GGA-PBEsol run on CoPdSi [P-62m, no. 189], substitutional germanium impurity at the silicon site (Ge(Si)) (next to 6 Co and 3 Pd), 1 in 9 finished: substitutional energy = 0.93 eV
LDA run on VN [P63/mmc] finished: mean density of states in a window of roughly ±0.2 eV centred on E_F = 0.504 states/eV per atom, Fermi velocity averaged over the Fermi surface = 2.692 10⁵ m/s
LDA run on MoSeTe [P63mc, no. 186], two-dimensional crystal, 3 layers (remark: doubtful) finished: electron affinity = 5.42 eV
GGA-PBEsol run on HfBiZn [P4/mmm], (110) surface, 9.1 Å film (remark: doubtful: the cells may differ in a second way, such as a distortion that only some of them made, so their differences needn't come from the stated change) finished: E_surf = 0.69 J/m²
GGA-PBE run on GaAl3PAs3(11-20) surface [R3m, no. 160], 10.0 Å film finished: electron affinity = 4.45 eV
GGA-PBEsol run on CoNiCu [C2/m] finished: formation energy from the elements = 0.05 eV/atom
PBE+D3(BJ) run on B4P3N [P63mc, no. 186] finished: hole conductivity effective mass (directional harmonic mean) = 0.343 m_e
PET-MAD-S 1.6 (machine-learned potential) run on tetra-auricupride (AuCu), (110)-oriented surface, 8.0 Å film finished: E_surf = 1.32 J/m²
r²SCAN run on Zn3Al5 [P2/m, no. 10], substitutional tin impurity at the zinc site (Sn(Zn)) (next to 8 Al and 4 Zn), 1 in 12 finished: a = 4.891 Å, length of lattice vector b = 2.804 Å, unit cell dimension c = 9.252 Å, average of the 12 shortest interatomic distances from the doping site = 2.911 Å, relative change in mean atomic volume = 2.730 %
PET-OMat-S (machine-learned potential) run on CoPdGe2 [Pmn21, no. 31] finished: atomic volume = 14.9 Å^3/atom
GGA-PBEsol run on In4AlP3As2 [Cm], S substituting for P (next to 4 In), 1 in 9 finished: a = 7.253 Å, length of lattice vector b = 4.180 Å, unit cell dimension c = 17.10 Å, average of the 4 shortest interatomic distances from the doping site = 2.628 Å, relative change in mean atomic volume = 1.166 %
GGA-PBEsol run on Ge3C(100) surface [P-4m2, no. 115], 9.1 Å film finished: E_vac − E_F = 4.60 eV
GGA-PBEsol run on Heusler Ni2MnSn(110) surface [Fm-3m, no. 225], 4.2 Å film finished: mean nearest-neighbour (NN) spacing = 2.476 Å, slab thickness d between the centres of the outermost atoms = 2.608 Å, minimum interatomic distance = 2.432 Å
GGA-PBE run on NiAs-type MnSb [P63/mmc] finished: magnetic moment = 1.59 Bohr magnetons per atom; vs experiment: saturation moment per atom 1.75 μB (NiAs type, extrapolated to 0 K)
GGA-PBEsol run on wurtzite ZnS [P63mc, no. 186], substitutional iron impurity at the zinc site (Fe(Zn)), 5.56% Fe finished: net magnetic moment of the simulation cell (spin only) = 4 μB, maximum site-projected spin moment = 3.411 μB
r²SCAN run on In2NAs [P3m1], O substituting for N, 1 in 9 (remark: doubtful: it includes the strain energy of another functional's geometry) finished: substitutional energy = -2.44 eV